Calculated properties

ordered Si0.5Ge0.5 (space group P2_1, monoclinic), -3% [100] uniaxial strain, lateral dimensions fixed by r²SCAN → energy difference ΔE with respect to the unstrained lattice 11.46 meV per atom, σ (uniaxial, tension positive) -6.413 GPa
c-boron monophosphide, -2.4% isotropic strain within the (111) plane by GGA-PBEsol → energy difference ΔE with respect to the unstrained lattice 21.09 meV per atom, mean biaxial stress (tension positive) -12.06 GPa
beta-cristobalite silicon dioxide (space group I-42d, tetragonal), uniaxial strain ε = +2% along [110] by BKS (force field) (remark: doubtful) → energy difference ΔE with respect to the unstrained lattice 1.726 meV per atom, σ (uniaxial, tension positive) 1.694 GPa
indium(III) nitride (space group F-43m, cubic), uniaxial strain ε = -2.4% along [111] by GGA-PBEsol → energy difference ΔE with respect to the unstrained lattice 5.567 meV per atom, σ (uniaxial, tension positive) -4.695 GPa
B5PAsSb3 (space group R3m, rhombohedral), -1.5% isotropic strain within the (10-10) plane by r²SCAN → energy difference ΔE with respect to the unstrained lattice 6.916 meV per atom, mean biaxial stress (tension positive) -4.764 GPa
cesium thallium fluoride Cs3TlF4 (space group R3m, rhombohedral), -1% isotropic strain within the (0001) plane by optB88-vdW → energy difference ΔE with respect to the unstrained lattice 0.578 meV per atom, mean biaxial stress (tension positive) -0.366 GPa
potassium sodium indium iodide K2NaInI4 (space group P2/m, monoclinic), uniaxial strain ε = -0.75% along [010] by PET-OMAD-S (machine-learned potential) → energy difference ΔE with respect to the unstrained lattice 0.074 meV per atom, σ (uniaxial, tension positive) -0.081 GPa
In2Al5As4Bi3 (space group R3m, rhombohedral), +1.6% [1-100] uniaxial strain, lateral dimensions fixed by HSE → energy difference ΔE with respect to the unstrained lattice 2.056 meV per atom, σ (uniaxial, tension positive) 1.535 GPa
SrCa2SSe2 (space group Immm, orthorhombic), -1.2% isotropic strain within the (001) plane by LDA → energy difference ΔE with respect to the unstrained lattice 2.723 meV per atom, mean biaxial stress (tension positive) -1.475 GPa
dimagnesium silicide (space group Fm-3m, cubic), +1% isotropic strain within the (111) plane by TM → energy difference ΔE with respect to the unstrained lattice 1.779 meV per atom, mean biaxial stress (tension positive) 1.366 GPa
2H-tungsten(IV) selenide (space group P6_3/mmc, hexagonal), uniaxial strain ε = -1% along [11-20] by MACE-MPA-0+D3(BJ) (machine-learned potential) → energy difference ΔE with respect to the unstrained lattice 1.227 meV per atom, σ (uniaxial, tension positive) -1.941 GPa
scandium gallium aluminum nitride ScGaAl2N4 (space group Pmm2, orthorhombic), +3% isotropic strain within the (001) plane by PET-OMat-S (machine-learned potential) → energy difference ΔE with respect to the unstrained lattice 12.67 meV per atom, mean biaxial stress (tension positive) 5.575 GPa
calcium cadmium zinc sulfide CaCdZn2S4 (space group Amm2, orthorhombic), uniaxial strain ε = +0.75% along [100] by GGA-PBEsol → energy difference ΔE with respect to the unstrained lattice 0.241 meV per atom, σ (uniaxial, tension positive) 0.446 GPa
hexagonal close-packed ruthenium metal, +3% [0001] uniaxial strain, lateral dimensions fixed by r²SCAN (remark: doubtful) → energy difference ΔE with respect to the unstrained lattice 23.86 meV per atom
PbSnSeTe (space group Amm2, orthorhombic), +2% biaxial (010) strain at constant perpendicular cell length by LDA → energy difference ΔE with respect to the unstrained lattice 5.871 meV per atom, mean biaxial stress (tension positive) 1.577 GPa
BaSiF6 (space group Fm-3m), +3% biaxial strain in the (001) plane by vdW-DF-cx → energy difference ΔE with respect to the unstrained lattice 13.18 meV per atom, mean biaxial stress (tension positive) 3.164 GPa